Bi5Cs4Te10 [#166]; r2SCAN; calculated energy band gap: 0.00 eV
Co2Pr2Si2Cl [#115]; r2SCAN; E_f: -1.05 eV per atom
BeSr2Ge2O7 [#113]; r2SCAN; crystallographic density D_x: 4.56 g/cm^3; energy relative to competing phases: -8 meV/atom; crystal binding energy relative to isolated atoms: 5.53 eV per atom
SnLi2S3 [#9]; r2SCAN+rVV10; crystallographic density D_x: 2.90 g/cm^3; crystal binding energy relative to isolated atoms: 3.70 eV per atom; vs experimental value: SnLi2S3 (monoclinic, C2/c): density = 3.507 g/cm³ (X-ray density)